DFT results

When rhombohedral WTeS (R3m) is calculated with r2SCAN+D4, the E_exfol is 25.6 meV/Å².
We ran r2SCAN+rVV10 on tetragonal LiAg2TaTe4 (P-42m) and found that its E_exfol is 18.7 meV/Å².